## thallium monofluoride-I
HSE06 with spin-orbit coupling where it matters, averaged at 300 K, over all directions results
direction-averaged hole mass from HSE06: 1.80 m0

## As3Te4 (R-3m, #166)
r2SCAN results
transport spin polarisation Pt (negative for minority spin): 0.00 %
ħω_p (minimum over directions): 5.82 eV
highest Drude plasma frequency along any direction: 7.13 eV
ρλ: 11.8 10⁻¹⁶ Ω m²
resistivity × electron MFP, best axis: 10.8 10⁻¹⁶ Ω m²
ρ0λ along the worst transport axis: 14.5 10⁻¹⁶ Ω m²

## Ca6LaPt3 intermetallic (P63mc, #186), (0001) surface
r2SCAN results
surface formation energy: 0.66 J/m2

## hafnium zirconium ruthenium telluride HfZrRu2Te2 (P-4m2, #115)
r2SCAN results
volume per atom: 20.6 A^3/atom

## Mg2Zn2GaAsSe4 (R3m, #160)
r2SCAN results
volume per atom: 24.1 A^3/atom

## lithium gallium titanium oxide LiGaTi2O6 (Cm, #8)
r2SCAN results
εs: 38.4

## Zr3Co3CuSnBi2 (Imm2, #44)
r2SCAN+rVV10 results
modulus of rigidity (G): 64 GPa
E-modulus: 167 GPa

## rubidium indium antimonide Rb8In27Sb19 (R3, #146)
HSE06 results
theoretical electronic band gap: 0.37 eV

## BeZrTe (P-3m1)
r2SCAN results
theoretical electronic band gap: 0.00 eV

## Rb4Zn6Ga4SiBi12 (I-43m, #217)
r2SCAN results
volume per atom: 30.6 A^3/atom

## Pt2GeP2S (Pc, #7), (100) surface
r2SCAN results
remark: may be polar
surface formation energy: 1.16 J/m2

## CdZnSi2P4 (I-4, #82)
r2SCANh results
εs: 11.1